compound  space group  case  functional  result
Zr3CoSi3  C2/m  point defect Hf_Zr (7-fold site), substituted fraction x = 1/18  BLYP  DOS within ~0.4 eV of EF 0.562 states/eV per atom
SrPdRuGe2  I-4m2  -  r2SCAN-L  DOS within ~0.4 eV of EF 0.408 states/eV per atom
La2Cu6P3  P-62m  -  PET-OMat-S (machine-learned potential)  enthalpy of formation -0.62 eV/atom
ScAuAg  I4mm  (110) surface, 9.9 Å film  DFT (r2SCAN)  average nearest-neighbor distance 2.841 Å; separation of the film's two opposite outermost atomic planes 7.541 Å; minimum nearest-neighbour distance 2.801 Å